According to r²SCAN, a slab model of the (100) surface of Lu2Pd2In intermetallic (approximately 8 Å thick, indexed in the unit cell of the ordered structure) has a work function of 3.4 eV.
According to GGA-PBEsol, the (10-10) face of columbium carbide in P6_3/mmc, No. 194 (5.4 Å thick film) has a work function of 3.8 eV. Experiment gives NbC (Fm-3m) a work function of 4.02 eV (298 K).
At the DFT-LDA level, the (100) face of ordered NiGe0.5Si0.5 in Pmn2_1, No. 31 (6.8 Å thick film) shows a work function of 4.7 eV.
At the GGA-PBE level, Pb incorporated on the Sc sublattice (PbSc) in a sheet of ScSbS3 (25% Pb doping) (remark: doubtful) shows a work function of 6.2 eV.